r2SCAN + transition-state theory with a kT/h prefactor predicts that V_O near the interface of orthorhombic Hf0.5Zr0.5O2 with its (100) face on amorphous Al2O3 (2.3 Å into the amorphous Al2O3 from interface 1, total charge +1, reaction: H in the O vacancy → the vacancy + H on a nearby anion) (remark: one path at one site in one model; the products have a lower arrangement; not checked against measurements) has a decadic logarithm of the ZPVE-corrected rate constant of the reverse reaction in s⁻¹ at 125 °C of 4.8 and a decadic logarithm of the ZPVE-corrected rate constant of the reverse reaction in s⁻¹ at 400 °C of 8.3.